Computed values

We ran r²SCAN on the recoil ejection of F from the surface of fluorinated anatase TiO2(101), with 5.2 terminal F and 5.2 bridging F per nm² (kick along the outward normal to the F atom, which has 1 F-Ti bond to the surface and is outermost, 1.16 nm² cell at 0 K) and found that its length of its F-Ti bond to the surface (before the kick) is 1.76 Å, its Bader charge of the kicked F (before the kick) is -0.55 e and its mean Bader charge of the Ti bonded to it (before the kick) is 2.34 e.